DFT results

Heusler Ni₂NbSn (r2SCAN structure) was studied in DFT (r2SCAN) (remark: the lattice has imaginary phonons at 295 K in one or more functionals), where its ballistic conductance per unit area across the (001) plane equals 0.616 ×10¹⁵ S/m², its ballistic conductance per unit area across the (110) plane equals 0.625 ×10¹⁵ S/m² and its ballistic conductance per unit area across the (111) plane equals 0.654 ×10¹⁵ S/m².

Within r2SCAN with spin–orbit coupling, K₂Ni₁₂As₇ [P6̄] (r2SCAN structure) is found to have a ballistic conductance per unit area across the (0001) plane of 0.559 ×10¹⁵ S/m², a ballistic conductance per unit area across the (101̄0) plane of 0.236 ×10¹⁵ S/m², a ballistic conductance per unit area across the (112̄0) plane of 0.235 ×10¹⁵ S/m² and a ballistic conductance per unit area across the (101̄1) plane of 0.516 ×10¹⁵ S/m².

NiSi (nickel monosilicide) [Pnma] (MnP-type structure, axes b < a < c, in shear on (100) along [010], other stresses relaxed) was studied in DFT (r2SCAN) (remark: not checked against measurements; not well converged with the k-mesh, so an early peak may not be real), where its shear strain (engineering) at peak stress equals 10.9 %.

A Ta interstitial defect in β-silicon nitride was studied in r2SCAN with HSE06 band edges (remark: a lower state may be missing; spin-orbit coupling matters here, and is left out; less sure for a partly filled d or f shell; the host's gap may be too narrow), where its (1+/2+) defect level above the top of the valence band equals 3.13 eV, its (1+/2+) defect level below the bottom of the conduction band equals 2.64 eV, its (0/1+) defect level above the top of the valence band equals 3.70 eV, its (0/1+) defect level below the bottom of the conduction band equals 2.07 eV, its (1-/0) defect level above the top of the valence band equals 5.19 eV and its (1-/0) defect level below the bottom of the conduction band equals 0.58 eV.